{"formula": "ErScNi", "sg": "Pm", "xc": "BEEF-vdW", "atomic volume [Å3/atom]": 21}
{"formula": "yttrium aluminum nitride (Y15Al4N12)", "sg": "P63/m", "xc": "r²SCAN", "atomic volume [Å3/atom]": 17}